Computed values

Q: What does r2SCAN meta-GGA give for a neutral O interstitial in ZrRh3Ge2 in P63/mmc (36-atom cell, from the pure elements)?
A: The formation energy is -1.49 eV.